| crystal | space group | case | method | isotropic ¹⁷O hyperfine coupling a [MHz] | axial ¹⁷O hyperfine coupling b (A∥ = a + 2b) [MHz] | quadrupole coupling eQVzz/h of ¹⁷O [MHz] | field-gradient asymmetry η | net spin on the atom (in its Voronoi cell) [electrons] | net p spin on the atom (in its PAW sphere) [electrons] |
|---|---|---|---|---|---|---|---|---|---|
| ordered Hf0.5Zr0.5O2 | Pc | Ti_Hf defect, polar orthorhombic phase, Hf and Zr in alternate (001) planes, charge -2, spin 1, about C1 symmetry, nucleus: O with 2 Zr at 2.09 to 2.21 Å, 1 Hf at 2.13 Å and 1 Ti at 2.26 Å, 2.26 Å from the atom with the most spin | HSE06 | 0.82 | -0.81 | -1.35 | 0.70 | 0.035 | 0.004 |